tetragonal Sn<sub>3</sub>STe<sub>2</sub> (space group I4/mmm, tetragonal) was studied in PET-MAD-S 1.6 (machine-learned potential), where its bulk modulus B equals 41 GPa.
Within GGA-PBEsol, VPt3 (space group Pm-3m) is found to have a bulk modulus B of 274 GPa.
tetragonal Ca<sub>2</sub>TiSnO<sub>6</sub> (space group P4/mmm, tetragonal) was studied in rigid-ion Morse (force field), where its bulk modulus B equals 168 GPa.
Within GGA-PBEsol, NiSe (space group Fm-3m) (at 3 GPa) is found to have a bulk modulus B of 147 GPa.
Within GGA-PBEsol, rock-salt calcium telluride is found to have a bulk modulus B of 41 GPa. As measured, CaTe (Fm-3m) has a bulk modulus of 41.8 GPa (rocksalt).
wurtzite indium arsenide was studied in GFN1-xTB (tight binding), where its bulk modulus B equals 53 GPa. In the lab, InAs (F-43m) shows a bulk modulus of 57.2 GPa.
Within WC, VSe (space group Fm-3m) (remark: not the ground state) is found to have a bulk modulus B of 81 GPa.
Within GGA-PBE, trigonal InGaP<sub>2</sub> (space group P3m1, trigonal) is found to have a bulk modulus B of 65 GPa.
antifluorite rubidium oxide (space group Fm-3m, cubic) was studied in GGA-PBEsol, where its bulk modulus B equals 27 GPa.
NbSiO4 (space group Cmmm) was studied in r2SCAN+D3(BJ)-ATM, where its bulk modulus B equals 294 GPa.
Within rev-vdW-DF2, WCrSe4 (space group P-6m2) is found to have a bulk modulus B of 49 GPa.
trigonal CdHg<sub>2</sub>Te<sub>3</sub> (space group P3m1, trigonal) was studied in Stillinger-Weber (force field), where its bulk modulus B equals 42 GPa.
Within r²SCAN, cubic cesium cadmium chloride (space group Pm-3m, cubic) is found to have a bulk modulus B of 36 GPa.
tetragonal LuCrAsS (space group P4/nmm, tetragonal) was studied in PET-OMat-S (machine-learned potential) (remark: doubtful: it relaxed to a cell whose proportions differ from the given one's by over 8%), where its bulk modulus B equals 45 GPa.
orthorhombic HfZrSiGe (space group Pmma, orthorhombic) (at the lattice parameters of HfTiSiGe) was studied in MACE-MPA-0 (machine-learned potential), where its bulk modulus B equals 188 GPa.
Within MACE-MPA-0 (machine-learned potential), orthorhombic cadmium manganite (space group Fddd, orthorhombic) (remark: doubtful) is found to have a bulk modulus B of 118 GPa.